Calculated properties

Ga₂CuRh₃ (#164) was studied in HSE06, where its volume per atom equals 13.2 Å3/atom.